| compound | symmetry | functional | remark | E_f [eV/atom] |
|---|---|---|---|---|
| Ge3Sn3Si2 | Cm, no. 8 | PBEsol | - | 0.06 |
| Al2Te5 | Cmc2_1, no. 36 | LDA | doubtful: it includes the strain energy of another functional's geometry | -0.28 |